DFT results

titanium vanadium carbide Ti5VC5 (C2/m) by r²SCAN → shear modulus 163 GPa, Young's modulus 397 GPa